compound, symmetry, method, static dielectric constant
vaterite-type YBO3, No. 15, DFT-r2SCAN, 11.5
LiTiO5P, No. 62, DFT-r2SCAN, 11.5
Ba5OSe4, No. 79, r²SCAN and r²SCAN+rVV10, 30.5
K2PbO2, P-1, DFT-r2SCAN, 7.6
MgVC2O6, No. 148, r²SCAN+U and HSE06, 5.9
ThBa2S6, No. 137, r²SCAN and r²SCAN+rVV10, 13.0
NpCl4, No. 141, r²SCAN+rVV10 and HSE06, 14.6
fresnoite-type TiBa2Ge2O8, No. 100, DFT-r2SCAN, 21.4